According to optB88-vdW, the magnesium indium hafnium oxide MgIn₂HfO₆ (space group P3̄m1) (uniaxial strain ε = +2.25% along [112̄0]) has a conduction-band effective mass of 0.31 mₑ.
At the MACE-MPA-0 (machine-learned potential) level, KNaTaNbO6 (space group Pmmm) (-2.4% biaxial strain in the (100) plane, other dimensions held) shows an E_strain of 22.79 meV per atom and a mean in-plane stress (negative in compression) of -12.53 GPa.
According to r2SCAN, LaYAl2O6 (space group R32) (+2.4% uniaxial strain along [11-20]) (remark: doubtful: the cells may differ in a second way, such as a distortion that only some of them made, so their differences needn't come from the stated change) has a lowest ω_opt(Γ) (< 0 if imaginary) of -82.04 1/cm and an average ε_∞ of 4.150.
At the revPBE level, the Fe-Co-Ni compound FeCoNi₂ (space group Pmmm) shows a D(E) averaged from about 0.2 eV below to about 0.2 eV above E_F of 0.801 states/eV per atom, an average electron speed at the Fermi level of 3.087 10⁵ m/s, a degree of spin polarisation around E_F of -61.94 % and a largest local magnetic moment (spin contribution) of 2.670 Bohr magnetons.
At the PBE level, the tin niobium sulfide SnNb₂S₆ (space group P3̄m1) (keeping the SnPt₂S₆ lattice) shows a D(E) averaged from about 0.2 eV below to about 0.2 eV above E_F of 0.598 states/eV per atom.
At the EAM (force field) level, the Zr-Ta compound ZrTa₂ (space group I4/mmm) shows a lowest ω_opt(Γ) (< 0 if imaginary) of 124.4 1/cm.
According to PBE, Al₄P₂AsSb (space group Cm) (uniaxial strain ε = +1.5% along [010]) has a lattice parameter along the a axis of 13.46 Å, a lattice constant b of 4.119 Å, a length of lattice vector c of 6.993 Å, a mass density of 3.193 g/cm³, an average nearest-neighbor distance ⟨d_NN⟩ of 2.438 Å and a minimum first-shell distance around Sb of 2.610 Å.
According to GFN1-xTB (tight binding), ordered W₀.₂₅Mo₀.₇₅S₂ (space group Imm2) (remark: doubtful: it relaxed to a cell whose proportions differ from the given one's by over 8%) has a hole effective mass (harmonic mean over directions) of 0.943 mₑ, a Voigt–Reuss–Hill shear modulus of 27.93 GPa, a Hill-averaged Young's modulus of 71.81 GPa and a polycrystalline Poisson's ratio ν (Hill average) of 0.286.
According to r2SCAN, the strontium gallium titanium oxide SrGa₂TiO₆ (space group P4/mmm) has a calculated E_g^dir of 0.953 eV.
At the PET-MAD-S 1.6 (machine-learned potential) level, Ge5SSe4 (space group Immm) shows a lowest ω_opt(Γ) (< 0 if imaginary) of -143.1 1/cm.
At the PBE+U level, NaLi2MnF6 (space group P21/c) shows a lattice parameter along the a axis of 5.366 Å, a lattice constant b of 5.300 Å, a length of lattice vector c of 9.474 Å and a conventional-cell β of 120.4 deg.
At the PBEsol level, a free-standing 2D crystal of ordered Sb₂Se₁.₅Te₁.₅ (+0.75% uniaxial strain along the shortest lattice vector) shows a VBM depth below vacuum of 5.26 eV.
At the PET-OMAD-S (machine-learned potential) level, Ga₈PAs₆Sb (space group Pmm2) shows a lowest ω_opt(Γ) (< 0 if imaginary) of 63.87 1/cm.
According to r2SCAN, the zinc platinum oxide ZnPtO₃ (space group Cmcm) (external pressure of 2 GPa) has a conduction-band effective mass of 0.92 mₑ.
According to PBE, Ta₂Nb₂CuAgAl₁₀ (space group I4/mmm) (biaxially strained by +2% in the (001) plane) (remark: doubtful: the average over energy may be far from the value at the Fermi level itself, and can even change the other way) has a D(E) averaged from about 0.4 eV below to about 0.4 eV above E_F of 0.600 states/eV per atom.
According to PBEsol, InGaPSb (space group P3m1) has an E_f of -0.17 eV atom⁻¹.
At the PBEsol level, CdZnSi2O6 (space group R3) (+1% uniaxial strain along [1-100]) (remark: doubtful) shows a hole effective mass (harmonic mean over directions) of 2.049 mₑ.
At the r2SCAN level, the potassium zinc lanthanum hydride KZnLaH₆ (space group P3m1) shows an atomic volume of 11.2 Å³/atom.
According to SCAN, the iron gallium arsenide Fe₆GaAs (space group P6̄m2) (FM spin arrangement) (remark: doubtful: it includes the strain energy of another functional's geometry) has an E_f of -0.13 eV atom⁻¹.
At the mBJ level, Sc₂Al₃B₃N₈ (space group Pm) (external pressure of 4 GPa) shows a hole effective mass (harmonic mean over directions) of 1.435 mₑ.
At the PBEsol level, a sheet of PbPS3 (+1% biaxial strain in its plane) shows a conduction band minimum below the vacuum level of 4.47 eV.
According to mBJ, Ba2ZrTiO6 (space group Amm2) (on the lattice of Pb2ZrTiO6) has a calculated E_g^dir of 4.044 eV.
According to rigid-ion Morse (force field), the barium strontium titanium oxide Ba₂SrTi₃O₉ (space group P4mm) (biaxially strained by +1.5% in the (100) plane) has an atomic volume of 12.8 Å³/atom.
At the PW91 level, the Ta-Nb-Ru compound TaNb₂Ru₃ (space group P4/mmm) (biaxially strained by -2.4% in the (100) plane) shows a calculated energy gap of 0.00 eV.